Simulation summary

## chalcophanite (ZnMn3O7·3H2O)
r2SCAN+U+rVV10 results
bulk modulus B: 93 GPa

## CaPd2As (Pnma)
r2SCAN results
bulk modulus B: 102 GPa

## cerium hafnium oxide CeHf7O16 (P1)
r2SCAN results
bulk modulus B: 212 GPa

## titanium gallium germanide TiGaGe (Cmcm)
r2SCAN results
bulk modulus B: 116 GPa

## strontium hydride Sr4H7 (P-43m)
r2SCAN results
bulk modulus B: 33 GPa

## Cs2SiH6 (Fm-3m)
r2SCAN results
bulk modulus B: 17 GPa

## Y2SiS (I41/amd)
r2SCAN+rVV10 results
bulk modulus B: 81 GPa

## YCu4Al intermetallic (Cmmm)
r2SCAN results
bulk modulus B: 118 GPa

## dorallcharite (TlFe3(SO4)2(OH)6)
r2SCAN+U results
bulk modulus B: 50 GPa

## yttrium tungsten oxide Y2WO6 (P42/mnm)
r2SCAN results
bulk modulus B: 176 GPa

## Bi2O2(SO4) (C2/c)
r2SCAN results
bulk modulus B: 92 GPa

## Nb2Cu2Be15 intermetallic (R-3m)
r2SCAN results
bulk modulus B: 151 GPa